Task: estimate the HSEsol result for ThSi2-type BaGe2 (#141).
Answer: E_f -0.5 eV per atom